Simulation summary

With DFT-r2SCAN, we obtain for Co3Cu5 [P4/mmm] a formation energy of 0.1 eV per atom.
With DFT-HSE06, we obtain for F6 Ge1 K1 Rb1 [P312] a formation energy of -2.9 eV per atom.
Calculations on Fe3 Ga3 Hf1 Rh3 Ti2 [Imm2] with DFT-HSE06 yield a formation energy of -0.6 eV per atom.
With DFT (LDA), we obtain for Br1 H4 In1 Na2 O4 [P4/nmm] (remark: doubtful: it includes the strain energy of another functional's geometry) a formation energy of -1.5 eV per atom.
With DFT-r2SCAN, we obtain for CsRbK2Ca4P4 [I4mm] a formation energy of -1.0 eV per atom.
Calculations on Ca1 Mo2 O8 Sr1 [I4̄] with RPA@r²SCAN yield a formation energy of -2.6 eV per atom.
Calculations on Cd1 Ga1 Sc1 [P6̄m2] with DFT-PBEsol yield a formation energy of -0.4 eV per atom.
Calculations on Se1 Sn3 Te2 [I4/mmm] with MS-B86bl yield a formation energy of -0.3 eV per atom.
With DFT-HSE06, we obtain for Bi3 Cu4 Rb1 [P4/mmm] (remark: doubtful: it includes the strain energy of another functional's geometry) a formation energy of 0.0 eV per atom.
Calculations on Cu2 Hg1 Pb1 S2 Te2 [Fmm2] with SG4 yield a formation energy of -0.1 eV per atom.
Calculations on N2 Pb1 Zr1 [R3̄m] with DFT-HSE06 yield a formation energy of -0.6 eV per atom.
Calculations on Co2 Cu3 Zr3 [P6̄2m] with MS1 (remark: doubtful: it includes the strain energy of another functional's geometry) yield a formation energy of -0.2 eV per atom.
With r²SCAN+SOC, we obtain for Br3 Rb1 Yb1 [Pm3̄m] a formation energy of -2.4 eV per atom.
Calculations on barium platinate [P6₃22] with DFT (LDA) (remark: doubtful: it includes the strain energy of another functional's geometry) yield a formation energy of -1.9 eV per atom.
Calculations on Ti6CoGa2 [P-62m] with MACE-MPA-0 (machine-learned potential) yield a formation energy of -0.4 eV per atom.
With DFT-HSE06, we obtain for Ba3Ta2O3S4 [P63] a formation energy of -2.3 eV per atom.